Computed values

## polar o-HfO2 with 3.12% of the cations replaced by Be and 1.56% of the O sites left vacant as compensation, cell relaxed to zero stress, single Hf31BeO63 SQS, all units switched together via the tetragonal structure
r2SCAN+rVV10 results
remark: this method missed its lab check; the tetragonal structure is distorted; real films switch at far lower fields
intrinsic coercive field from max. dE/dP along the path, forward switching: 15.1 MV/cm
intrinsic coercive field from the maximum slope of the switching path, backward: 13.9 MV/cm

## polar orthorhombic (Pca21) ZrO2 with Sr on 3.12% of the cation sites and compensating vacancies on 1.56% of the O sites, (111) film at -1% biaxial strain, one quasi-random Zr31SrO63 cell, uniform polarization reversal with the polar and spacer layers swapping roles
GGA-PBEsol results
remark: the same calculation in r2SCAN+rVV10 missed its lab check; real films switch at far lower fields
intrinsic coercive field from max. dE/dP along the path, forward switching: 8.4 MV/cm
intrinsic coercive field from the maximum slope of the switching path, backward: 5.6 MV/cm

## polar o-Hf0.5Zr0.5O2 with 3.12% of the cations replaced by Mg and 1.56% of the O sites left vacant as compensation, (111) film, -2% biaxial strain, Zr16Hf15MgO63 SQS cell, homogeneous polarization switching with polar and spacer layers interchanged
r²SCAN results
remark: the same calculation in r2SCAN+rVV10 missed its lab check; real films switch at far lower fields
intrinsic coercive field from max. dE/dP along the path, forward switching: 8.8 MV/cm
intrinsic coercive field from the maximum slope of the switching path, backward: 5.2 MV/cm

## polar o-Hf0.5Zr0.5O2 with 6.25% of the cations replaced by Al and 1.56% of the O sites left vacant as compensation, fully relaxed at zero stress, one Hf15Zr15Al2O63 special quasirandom structure, uniform switching path that exchanges the polar and spacer layers
GGA-PBEsol results
remark: the same calculation in r2SCAN+rVV10 missed its lab check; real films switch at far lower fields
intrinsic coercive field from max. dE/dP along the path, forward switching: 9.4 MV/cm
intrinsic coercive field from the maximum slope of the switching path, backward: 6.1 MV/cm